| formula | space group | theory | remark | magnetic moment [μB per atom] |
|---|---|---|---|---|
| Y2CoNi5 intermetallic | R3m | r2SCAN meta-GGA | the magnetic order is undecided | 0.28 |
| silver mercury indium telluride AgHg2InTe4 | I-42m | r²SCANh | - | 0.00 |
| HfNbNi6 intermetallic | P-6m2 | r2SCAN meta-GGA | - | 0.00 |
| BiCuOS | P4/nmm | HSE06 hybrid DFT | - | 0.00 |
| Ce2Rh6Be | Fm-3m | r2SCAN meta-GGA | - | 0.00 |
| Sr24AlIr7O48 | P1 | r2SCAN meta-GGA | the magnetic order is undecided | 0.00 |
| HfTi2Tc intermetallic | Immm | r2SCAN meta-GGA | - | 0.00 |
| RbAsH2 | Pmmn | r²SCAN+rVV10 | - | 0.00 |
| Cu8In7VSe8S8 | C2 | r²SCANh | - | 0.06 |
| La10Sn3Bi3 | P-62m | r²SCAN+rVV10 | - | 0.40 |
| Ba24Sr11TiO36 | P1 | r2SCAN meta-GGA | the magnetic order is undecided | 0.01 |
| Fe3Co7 intermetallic | C2/m | r2SCAN meta-GGA | - | 2.20 |